Crystal	Space group	Functional	Result
tetragonal NaTaO3	P4/mbm	DFT (r2SCAN)	tantalum 5d occupation number per atom 2.3; occupied Ta 5d band centre relative to the VBM -3.85 eV; oxygen 2p occupation number per atom 5.0; occupied O 2p band centre relative to the VBM -2.38 eV
Ni2IrPd	R-3m	DFT (r2SCAN)	nickel 3d occupation number per atom 8.7; nickel 3d band centre (filled states only, Fermi level at zero) -2.14 eV; iridium 5d occupation number per atom 8.0; iridium 5d band centre (filled states only, Fermi level at zero) -3.74 eV; palladium 4d occupation number per atom 9.3; palladium 4d band centre (filled states only, Fermi level at zero) -3.27 eV
intermetallic La6Cu5Au	Immm	DFT (r2SCAN)	lanthanum 5d occupation number per atom 2.3; lanthanum 5d band centre (filled states only, Fermi level at zero) -1.92 eV; lanthanum 4f occupation number per atom 0.2; lanthanum 4f band centre (filled states only, Fermi level at zero) -1.49 eV; copper 3d occupation number per atom 9.7; copper 3d band centre (filled states only, Fermi level at zero) -3.00 eV
intermetallic Hf2NbMn	P4/mmm	DFT (r2SCAN)	hafnium 5d occupation number per atom 3.1; hafnium 5d band centre (filled states only, Fermi level at zero) -1.67 eV; niobium 4d occupation number per atom 4.5; niobium 4d band centre (filled states only, Fermi level at zero) -1.35 eV; manganese 3d occupation number per atom 5.5; manganese 3d band centre (filled states only, Fermi level at zero) -2.92 eV
In2GaAlS6	C2/c	DFT (r2SCAN)	aluminum 3p occupation number per atom 1.5; sulfur 3p occupation number per atom 4.6; occupied S 3p band centre relative to the VBM -2.21 eV
Tl3LaPu2S6 (thallium lanthanum plutonium sulfide)	C2/m	r2SCAN+rVV10	thallium 6s occupation number per atom 1.9; occupied Tl 6s band centre relative to the VBM -4.74 eV; thallium 6p occupation number per atom 0.9; lanthanum 5d occupation number per atom 1.7; lanthanum 4f occupation number per atom 0.2; occupied La 4f band centre relative to the VBM -2.11 eV
CsTl2WBr8 (cesium thallium tungsten bromide)	P2/m	r2SCAN+U+rVV10	bromine 4p occupation number per atom 5.3; bromine 4p band centre (filled states only, Fermi level at zero) -2.30 eV
intermetallic Ba8AgAu4	C2/m	DFT (r2SCAN)	barium 5p occupation number per atom 6.0; barium 5p band centre (filled states only, Fermi level at zero) -14.55 eV; silver 4d occupation number per atom 9.9; silver 4d band centre (filled states only, Fermi level at zero) -4.50 eV; gold 5d occupation number per atom 9.8; gold 5d band centre (filled states only, Fermi level at zero) -4.80 eV